First-principles data

Task: estimate the rev-vdW-DF2 result for PtSnS2Se2 [No. 10].
Answer: lowest zone-center optical phonon frequency (negative if imaginary) 92.41 cm^-1

Task: estimate the SevenNet-0 (machine-learned potential) result for Nb2Se5 [I4/mmm].
Answer: arithmetic mean of the Voigt and Reuss shear moduli 14.81 GPa, aggregate Young's modulus Y (VRH) 40.44 GPa, elastic stiffness coefficient c11 85.07 GPa, elastic stiffness coefficient c12 62.83 GPa, elastic stiffness coefficient c13 37.65 GPa and elastic stiffness coefficient c33 46.78 GPa

Q: What does CHGNet 0.3.0 (machine-learned potential) give for PdO2 (palladium dioxide) [No. 141] (ε_[001] = -0.5%, uniaxial)?
A: The volume per atom is 13.0 Å^3/atom.

Task: estimate the r²SCAN result for GaPb2SbO6 [No. 123].
Answer: computed direct gap Eg,dir 1.332 eV

Q: What does GGA-PBE give for InBPSb [No. 160] (remark: doubtful)?
A: The CBM effective mass is 0.29 m₀.

Q: What does PET-MAD-S 1.6 (machine-learned potential) give for ordered Hf0.5Zr0.5N [No. 123] (-1% isotropic strain within the (001) plane) (remark: without LO-TO splitting)?
A: The ω_max(Γ) is 519 cm^-1.

Q: What does DFT-LDA give for Zn2Cd3S3Se2 [No. 160] (ε_[1-100] = -4.5%, uniaxial)?
A: The hole effective mass (harmonic mean over directions) is 0.245 m₀.

Q: What does GGA-PBE give for SnTi2Ba3O9 [No. 123] (under biaxial strain of +2.4% in the (100) plane, other dimensions fixed)?
A: The computed direct gap Eg,dir is 1.796 eV.